Simulation summary

Formula	System	Functional	Remark	Site-averaged lanthanum effective coordination number	Mean lanthanum bond length ⟨d⟩ [Å]	Average Bader charge on the lanthanum atoms [e]	min. La–H dist. [Å]	Mean Δ(bond vector) far from dopants [Å]
a free-standing (-111) film of 6 cation layers cut from monoclinic (P21/c) HfO2	bare, doped with 1 La for Hf and 1 interstitial H per 44 Å² cell, dopants in the outermost cation layer	r2SCAN+rVV10	not checked against measurements	5.9	2.385	2.16	3.38	0.01